Computed values

the reaction Al(CH3)2F* → Al(CH3)F* + CH3* on Al/Rh-terminated RhAl(110) by rev-vdW-DF2 (remark: this method puts whole depositions too far uphill) → reaction energy with each species adsorbed separately -0.13 eV
conversion of HF and SiHF(OH)2 to SiF2(OH)2 and H2 in an aqueous medium, un-ionized molecules at 1 M in pure water, without explicit solvation by ωB97M-V/SMD//B3LYP-D4 (remark: checked against only a few measurements; the continuum hydrates HF too weakly) → change in Gibbs energy on reaction at 25 °C -115.5 kJ/mol, electronic reaction energy -111.8 kJ/mol
W2As3 [C2/m], r2SCAN structure, axes b < c < a by HSE06 + Boltzmann transport with a constant mean free path (remark: the same calculation in r2SCAN missed its lab check; a component's sign depends on the scattering that is assumed) → direction-averaged ordinary low-field Hall coefficient RH at 295 K (negative for electrons) 1.67 ×10⁻¹⁰ m³/C
Ru(0001) surface carrying 15.9 adsorbed hydrogen atoms per nm², with no termination before adsorption, reaction H(g) → H(surface), in-plane supercell area: 0.76 nm2 by r2SCAN+rVV10 (remark: this method missed its lab check) → ΔEr averaged over coverage from 0 to this value -3.00 eV
electron-induced heterolytic cleavage TeOF → TeO⁺ + F⁻ in the gas phase by B2GP-PLYP-D3(BJ)//ωB97X-D3(BJ) (remark: not checked against measurements) → Eth (thermochemical, 0 K) 9.36 eV
YNi2Si2 [I4/mmm, no. 139], (110)-oriented single crystal, current direction [1-11], completely diffuse boundary scattering at the surfaces by r2SCAN + a Boltzmann size-effect model (remark: not checked against measurements; its bulk resistivity comes from a calculation that missed its lab check) → line resistivity at 295 K (5 nm CD, aspect ratio 1) 31.8 μΩ·cm, line resistivity at 295 K (10 nm CD, aspect ratio 1) 22.7 μΩ·cm, line resistivity at 295 K (20 nm CD, aspect ratio 1) 18.2 μΩ·cm
the gas-phase dissociative ionization e⁻ + GaF2(NH2) → GaF2 + NH2⁺ + 2 e⁻ by r2SCAN-D4//ωB97X-D3(BJ) (remark: not checked against measurements) → Eth (thermochemical, 0 K) 14.56 eV
bare W(110), surface W atom (bonded to 10 W, and to Cl and Si of the adsorbate; 0.1 Å above the adsorbate-free surface's top heavy atom; one of 5 alike) beside reacted Si2Cl6 (split into ClSi (on W), Cl2Si (on W) and 3 × Cl (on W)), coverage 0.88 per nm² by r2SCAN ΔSCF on r2SCAN+rVV10 geometries (remark: its lab check passed, but had no case like this; other products may be lower) → Fermi-referenced W 4f7/2 XPS binding energy calibrated to a single measured peak 31.32 eV, ΔEB(W 4f7/2) relative to the substrate line -0.07 eV, initial-state contribution to the substrate-referenced tungsten 4f7/2 binding-energy shift 0.08 eV, W 4f7/2 final-state shift vs. the substrate line -0.15 eV
gas-phase reaction Ir(cod)Cp → Ir(cod) + Cp, cod: 1,5-cyclooctadiene by a collision-limit estimate on PBE0-D3(BJ) with Lindemann falloff (remark: not checked against measurements) → upper bound on the rate constant as log10(k/s⁻¹), 300 °C, 100 Pa N2 -21.8
neutral Ti atom interacting with a neutral V atom in vacuum, lowest-energy state found, zero impact parameter, as a function of c.m. collision energy by scalar-relativistic r2SCAN (remark: not checked against measurements) → closest-approach distance at 300 eV 0.691 angstrom, closest-approach distance at 1000 eV 0.4945 angstrom, closest-approach distance at 3000 eV 0.3312 angstrom
La-doped wurtzite Al0.83Sc0.17N with La on 12.5% of cation sites, unstressed single-domain crystal, disorder represented by a single Al34Sc8La6N48 quasirandom cell by DFT-PBEsol (remark: not checked against measurements) → stiffness matrix element C11 237 GPa, stiffness matrix element C12 132 GPa, stiffness matrix element C13 113 GPa, stiffness matrix element C33 216 GPa, stiffness matrix element C44 72 GPa
RuO2 [P42/mnm], H migration by the interstitial mechanism by DFT-r2SCAN (remark: not checked against measurements; run without spin, though r2SCAN would give the crystal moments) → activation barrier for 3D migration neglecting zero-point vibrational energy 1.29 eV, 3D migration energy barrier Em with zero-point correction 1.23 eV
P42/nmc-phase HfO2 whose cation sites are 6.25% Gd and whose O sites are 1.56% vacant, the vacancies compensating the dopant, polar-phase (111) in-plane lattice, ε∥ = +1%, this phase in its lowest-energy epitaxial orientation, single quasirandom Hf30Gd2O63 supercell by DFT (LDA) (remark: not checked against measurements; the tetragonal cell is distorted, and is tetragonal only on average) → direction-averaged optical permittivity 5.11
reactant complex of the gas-phase reaction Hf(CH3O)3Cp + cyclo[OSiH2OSiH2OSiH2] → Hf(OSiH2OSiH2OSiH2OCH3)(CH3O)2Cp, singlet; second reactant: a molecular model of a siloxane ring of three Si; surface modeled: silica by ωB97X-D3(BJ) → entropy relative to the separated reactants at 298 K and 1 bar -211.0 J/(mol K), oxygen–silicon interatomic distance for the additional bond joining the reactants 2.12 angstrom, Mayer bond index of the additional O–Si bond joining the two reactants 0.32, Σq_Hirshfeld (atoms of reactant 1) 0.26 e
m-ZrO2 (100) slab in vacuum (P21/c, 6 cation layers), H2O adsorbed on both faces, 4 per 28 Å² on each by r2SCAN+rVV10 (remark: the same calculation in HSE06 missed its lab check; some molecules are loosely bound and turn easily; sensitive to the arrangement of H; the k-mesh can miss a band edge) → ionisation potential from the bulk valence band maximum at the higher-vacuum-level face 7.77 eV, bulk-referenced IP of the surface with the lower vacuum energy 7.68 eV
amorphous In-Ga-Zn-O (In:Ga:Zn = 2:1:2), In atom (bonded to 6 O; 3.02 Å from the defect) at interstitial H (charge -1; as a hydroxyl; nearest metals Ga at 2.4 Å, Zn at 2.4 Å, Zn at 2.6 Å, Zn at 2.7 Å and Zn at 2.9 Å) by HSE06 on r2SCAN geometries (remark: such values missed their lab check, which had only other elements; a learned potential made the glass; metals trap two of the electrons, and in HSE06 such forms are almost never as stable as charge +1; includes a lasting rearrangement of the glass; the sign means little, as η is near 1) → QCC C_Q for In-115 106 MHz
gaseous AsF4, name: arsenic tetrafluoride by binary-encounter-Bethe (BEB) theory on Hartree-Fock orbitals with an ωB97M-V threshold (remark: not checked against measurements) → maximum total electron-impact ionization cross section 6.23 Å², peak position of the electron-impact ionization cross section 120 eV
Si [Fd-3m, no. 227], Si primary knock-on atom (PKA), PKA coordinated by 4 Si, 144-atom supercell, 0 K, recoil direction [-0.17 -0.23 1], 39° from the direction to a bonded neighbor, impact parameter 1.5 Å with the Si atom 1.8 Å ahead, single trajectory, PKA energy 20.6 eV by RPBE on r2SCAN geometries (remark: not checked against measurements) → trajectory's peak potential energy above that of the defect-free crystal 15.77 eV
AlMe2(OiPr) adsorbed on hydroxylated bixbyite Y2O3(111), with 3.1 bridging OH per nm², 0.52 intact molecules per nm² by r2SCAN+rVV10 → surface preparation energy (distortion to the adsorption geometry) 0.56 eV, adsorbate deformation energy 1.10 eV, ΔE_int of the deformed adsorbate and slab -5.25 eV, nonlocal vdW term of the adsorption energy -0.59 eV
amorphous In-Ga-Zn-O (In:Ga:Zn = 1:2:1), O atom (bonded to 3 Ga; to 3 Ga and 1 Zn without the defect; 3.97 Å from the defect) at interstitial H (charge +1; as a hydroxyl; nearest metals Zn at 2.3 Å, Ga at 2.5 Å, In at 2.7 Å, Zn at 2.8 Å and Ga at 3.0 Å) by HSE06 on r2SCAN geometries (remark: such values missed their lab check; a learned potential made the glass; includes a lasting rearrangement of the glass) → ¹⁷O NMR quadrupolar coupling parameter C_Q 6.15 MHz
CCHCHCCCHO adsorbed on Rh(211) by optB88-vdW//rev-vdW-DF2 (remark: the same calculation in rev-vdW-DF2 missed its lab check) → formation energy E_f with respect to gaseous CH4, H2O and H2 6.22 eV
beta-Si3N4 [P63/m], Gd on Si's site by DFT-r2SCAN (remark: this charge state isn't settled) → nearest-neighbour Gd–N distance, charge state +2 2.23 angstrom, off-center displacement of Gd (charge state +2) 2.26 angstrom, nearest-neighbour Gd–N distance, charge state +1 2.22 angstrom, off-center displacement of Gd (charge state +1) 2.15 angstrom
gaseous SiClBr2I⁺, doublet, cation of: dibromochloroiodosilane by ωB97X-D3(BJ) → θ_max(Br–Si–Cl) 116 deg, Br-Si-I bond angle (min.) 83 deg, θ_max(Br–Si–I) 113 deg, bond angle ∠(Cl–Si–I) 112 deg
the gas-phase dissociative ionization e⁻ + WOCl4(C2H4) → WOCl3(C2H4)⁺ + Cl + 2 e⁻ by ωB97M-V//ωB97X-D3(BJ) (remark: not checked against measurements) → Eth (thermochemical, 0 K) 10.63 eV
the reaction CoCp2(g) + AlI3(g) + 5 H2(g) → CoAl(s) + 2 CH3CHCH2(g) + 2 C2H4(g) + 3/2 I2(g) by ωB97M-V with measured sublimation enthalpies and rev-vdW-DF2's formation energy of the solid (remark: this method missed its lab check) → reaction enthalpy at 298 K -0.32 eV
short-circuited NiSi2(111)/Al0.75Y0.25N(0001)/NiSi2(111) capacitor with a wurtzite film and Si-terminated electrodes, 8 cation planes thick, ordered alloy with zigzag chains of the rarer cation, fluorite-type NiSi2 strained to fit the film, abrupt single-domain model by LDA on r2SCAN+rVV10 geometries (remark: the same calculation in r2SCAN+rVV10 missed its lab check; includes any change in the interface's bonding) → change in electron Schottky barrier height on polarization reversal (P away from minus toward the electrode) 0.32 eV
one Pt atom on a free-standing trigonal-prismatic (1H) MoSe2 monolayer with two adjacent Se top-bottom pairs missing by HSE06+rVV10 on r2SCAN+rVV10 geometries (remark: not checked against measurements; leaving the opening costs more) → through-plane migration barrier across the sheet from the landing site 0.26 eV
loss of one H from AlH3(N(CH3)3)* to form AlH2(N(CH3)3)* and H* on nickel (111) by rev-vdW-DF2 (remark: this method puts whole depositions too far uphill) → reaction energy with each species adsorbed separately -0.25 eV
perovskite-type BaTiO3 in which zirconium replaces 1 of the titanium atoms in 8 formula units, fully relaxed, R3m, pseudocubic setting, a ≤ b ≤ c by PBEsol on r2SCAN+rVV10 geometries (remark: not checked against measurements) → average BEC of Zr along a 6.69 e, average Born effective charge of Zr along the b axis 6.69 e, average c-axis Born charge of zirconium 6.69 e, average BEC of O along a -2.96 e, average Born effective charge of O along the b axis -2.96 e, average c-axis Born charge of oxygen -2.96 e
GaAs(100)-(2×2), ending in As-S pairs by r2SCAN ΔSCF on r2SCAN+rVV10 geometries (remark: its lab check passed, but had no case like this; its calibration, in a metal, may not carry over) → gallium 2p3/2 ionisation energy (interior line, approx. 6 Å below the surface, relative to vacuum, calibrated against a single measured line) 1122.07 eV, arsenic 3d5/2 ionisation energy (interior line, approx. 6 Å below the surface, relative to vacuum, calibrated against a single measured line) 46.07 eV
amorphous InZnO_x (In/Zn = 1/2), In atom (neighbours O at 2.05, 2.13, 2.16, 2.19 and 2.22 Å; nearest metal Zn at 3.05 Å; 3.3 Å from the defect) at interstitial H (charge 0; as H on metal; nearest metals Zn at 1.7 Å, In at 2.2 Å, Zn at 2.3 Å, Zn at 2.7 Å and In at 3.2 Å) by HSE06 on r2SCAN geometries (remark: a learned potential made the glass; the structure isn't a minimum in HSE06; this method's Ga and In couplings were 30 to 70% too small in two measured radicals; the isotropic part lacks core polarization; this form is never the stable one in HSE06) → ¹¹⁵In Fermi contact hyperfine coupling -29.6 MHz, principal value of A(¹¹⁵In) with the smallest magnitude -28.5 MHz, principal value of A(¹¹⁵In) with the second-largest magnitude -29.4 MHz, principal ¹¹⁵In hyperfine coupling constant of greatest magnitude -30.8 MHz
excess Ru atom in non-crystalline Ta50C25N25, relaxation started from the biggest holes in the network, averaged over sites by DFT-r2SCAN (remark: not checked against measurements; a learned potential made the glass; the glass settled further at some sites) → solution energy referenced to bulk Ru 0.38 eV